- wurtzite GaN with Mg on 25% of the cation sites and Sn on 25% of the cation sites, stress-free, one quasi-random Ga24Mg12Sn12N48 cell: LDA (remark: the same calculation in r2SCAN+rVV10 missed its lab check; the gap is narrow, which makes responses unsure) basal-plane high-frequency permittivity ε∞,11, 3 ∥ c 6.41, ε∞ (E ∥ c) 6.73
- wurtzite-type AlN with zinc substituted on 8.33% and zirconium on 8.33% of the cation sites, (0001) film, +3% biaxial strain, one Al₄₀Zn₄Zr₄N₄₈ SQS: PBEsol (remark: the same calculation in r2SCAN+rVV10 missed its lab check) basal-plane high-frequency permittivity ε∞,11, 3 ∥ c 5.20, ε∞ (E ∥ c) 5.52
- wurtzite-type AlN with zinc substituted on 16.7% and tantalum on 8.33% of the cation sites, zero stress, one Al₃₆Zn₈Ta₄N₄₈ special quasirandom structure (SQS): PBEsol (remark: the same calculation in r2SCAN+rVV10 missed its lab check) basal-plane high-frequency permittivity ε∞,11, 3 ∥ c 5.27, ε∞ (E ∥ c) 5.61
- wurtzite-type GaN with calcium substituted on 12.5% and hafnium on 12.5% of the cation sites, zero stress, one Ga₃₆Ca₆Hf₆N₄₈ special quasirandom structure (SQS): PBEsol (remark: the same calculation in r2SCAN+rVV10 missed its lab check) basal-plane high-frequency permittivity ε∞,11, 3 ∥ c 6.25, ε∞ (E ∥ c) 6.47
- wurtzite-type AlN with strontium substituted on 4.17% and tin on 4.17% of the cation sites, zero stress, one Al₄₄Sr₂Sn₂N₄₈ special quasirandom structure (SQS): HSE06 (remark: the same calculation in r2SCAN+rVV10 missed its lab check) basal-plane high-frequency permittivity ε∞,11, 3 ∥ c 4.32, ε∞ (E ∥ c) 4.48
- wurtzite AlN with Zn on 25% of the cation sites and Ti on 25% of the cation sites, stress-free, one quasi-random Al24Zn12Ti12N48 cell: r²SCAN+rVV10 (remark: this method missed its lab check) basal-plane high-frequency permittivity ε∞,11, 3 ∥ c 5.82, ε∞ (E ∥ c) 6.11
- wurtzite AlN with Ca on 8.33% of the cation sites and Ti on 8.33% of the cation sites, (0001) film at 0% biaxial strain, one quasi-random Al40Ca4Ti4N48 cell: PBEsol (remark: the same calculation in r2SCAN+rVV10 missed its lab check) basal-plane high-frequency permittivity ε∞,11, 3 ∥ c 5.14, ε∞ (E ∥ c) 5.48
- wurtzite GaN with Sc on 8.33% of the cation sites, stress-free, one quasi-random Ga44Sc4N48 cell: HSE06 (remark: the same calculation in r2SCAN+rVV10 missed its lab check) basal-plane high-frequency permittivity ε∞,11, 3 ∥ c 5.17, ε∞ (E ∥ c) 5.31
- wurtzite ZnO with Mg on 4.17% of the cation sites, stress-free, one quasi-random Zn46Mg2O48 cell: HSE06 (remark: the same calculation in r2SCAN+rVV10 missed its lab check) basal-plane high-frequency permittivity ε∞,11, 3 ∥ c 3.67, ε∞ (E ∥ c) 3.73
- wz-AlN:In (16.7 at.% of cations) with In in unbroken [0001] columns, fully relaxed Al₄₀In₈N₄₈ supercell: PBEsol (remark: the same calculation in r2SCAN+rVV10 missed its lab check) basal-plane high-frequency permittivity ε∞,11, 3 ∥ c 4.99, ε∞ (E ∥ c) 5.22